Simulation summary

TaRu3 in Pm-3m was studied in LDA, where its density of states within about 0.2 eV of the Fermi level equals 1.060 states/eV per atom and its mean Fermi velocity equals 5.051 10⁵ m/s.

Within PBE, a sheet of WReSe4 is found to have a density of states within about 0.2 eV of the Fermi level of 0.368 states/eV per atom.

Within PBE+D3(BJ), CuGaF2Cl2 in P4mm (fixed CuInF2Cl2 cell) is found to have a density of states within about 0.2 eV of the Fermi level of 0.305 states/eV per atom.

Within PBEsol, KLaNb2O6 in P4/mmm is found to have a density of states within about 0.2 eV of the Fermi level of 0.271 states/eV per atom.

RbBiO3 in Pm-3m was studied in LDA, where its density of states within about 0.2 eV of the Fermi level equals 0.419 states/eV per atom, its shear modulus (Hill average) equals 74.17 GPa, its Young's modulus (Hill average) equals 176.0 GPa, its elastic constant C11 equals 237.4 GPa, its elastic constant C12 equals 21.66 GPa and its elastic constant C44 equals 57.49 GPa.

Within LDA, CrS2 in P-3m1 is found to have a density of states within about 0.2 eV of the Fermi level of 0.743 states/eV per atom, a mean Fermi velocity of 2.402 10⁵ m/s, a spin polarisation near the Fermi level of 86.63 % and a largest spin moment on one atom of 2.229 μB.

NaCl-type YbTe was studied in PBE (remark: 4f levels left out), where its density of states within about 0.2 eV of the Fermi level equals 0.688 states/eV per atom and its mean Fermi velocity equals 1.215 10⁵ m/s.

Experiment gives unstrained Fe0.6Ni0.4 (alloy, Fm-3m) an ordered moment of 2.44 μB (polycrystal, for Fe, 298 K, disordered, neutron scattering). Within PBEsol, Fe3Ni2 in C2/m (biaxial ε_∥ = -1.2%, (100) plane) is found to have a density of states within about 0.2 eV of the Fermi level of 1.136 states/eV per atom, a largest spin moment on one atom of 2.484 μB, an energy relative to the unstrained cell of 2.348 meV/atom and a mean in-plane stress, positive in tension of -2.461 GPa.

FePt2Ni in P4/mmm (at 4.5 gigapascals) was studied in r2SCAN, where its density of states within about 0.2 eV of the Fermi level equals 0.571 states/eV per atom, its mean Fermi velocity equals 4.376 10⁵ m/s, its spin polarisation near the Fermi level equals -53.57 % and its largest spin moment on one atom equals 3.441 μB.

ZrVN2 in R-3m (on the lattice of ZrTiN2) was studied in r2SCAN, where its density of states within about 0.2 eV of the Fermi level equals 0.513 states/eV per atom and its mean Fermi velocity equals 4.399 10⁵ m/s.

Within PBE, ordered Mo0.5W0.5N in P-6m2 (biaxial ε_∥ = +2.4%, (10-10) plane) is found to have a density of states within about 0.2 eV of the Fermi level of 0.568 states/eV per atom.

Within LDA, LaSc in P4/mmm (biaxial ε_∥ = -1%, (001) plane) is found to have a density of states within about 0.2 eV of the Fermi level of 1.036 states/eV per atom and a mean Fermi velocity of 4.063 10⁵ m/s.